## La$_2$CF$_2$ (space group P-3m1)
r2SCAN results
E$_f$: -2.57 eV/atom

## Li$_2$BeSiTe$_4$ (space group I-4)
PBEsol results
E$_f$: -0.48 eV/atom

## CaPbO2S (space group P4mm)
rMS-RPBEl results
E$_f$: -1.35 eV/atom

## ScAl$_2$CNO (space group R-3m)
SevenNet-l3i5+D3(BJ) (machine-learned potential) results
E$_f$: -1.69 eV/atom

## V$_2$MoRu (space group Fm-3m)
mBEEF results
E$_f$: -0.35 eV/atom

## Zn2GeO4 (space group I-42m)
SevenNet-0+D3(BJ) (machine-learned potential) results
E$_f$: -1.59 eV/atom

## Fr$_2$CaCl$_4$ (space group I4/mmm)
MS0 results
E$_f$: -2.36 eV/atom

## Zr$_3$PdAu$_5$Al$_3$ (space group Imm2)
PBEsol results
E$_f$: -0.64 eV/atom

## Zr$_3$Hf$_3$Ge$_2$Si (space group P-62m)
rMS-RPBEl results
E$_f$: -0.76 eV/atom

## LiTiTe$_2$ (space group P-3m1)
GAM results
E$_f$: -0.40 eV/atom

## CsNaPH (space group P3m1)
HSE06 results
E$_f$: -0.37 eV/atom

## Cs$_2$LiAlCl$_6$ (space group P-3m1)
r2SCAN-L results
E$_f$: -2.05 eV/atom